First-principles data

| formula | symmetry | functional | result |
|---|---|---|---|
| Y7Ru2Te2 | Imm2 | r²SCAN | magnetic moment per atom 0.15 μB per atom |
| YbYAgS3 | C2/m | r²SCAN | average QTAIM atomic volume of Ag 19.4 Å^3; average QTAIM atomic volume of Yb 16.6 Å^3; average QTAIM atomic volume of Y 14.3 Å^3; average QTAIM atomic volume of S 26.4 Å^3 |
| Ag2Au4Ga | C2/m | r²SCAN | number of electrons in occupied 4p states per Ga atom 2.4; DOS-weighted average of E − EF over occupied Ga 4p states -4.32 eV |
| ZnGaAl5 | P4/mmm | r²SCAN | average QTAIM atomic volume of Zn 22.8 Å^3; average QTAIM atomic volume of Ga 20.1 Å^3; average QTAIM atomic volume of Al 15.3 Å^3 |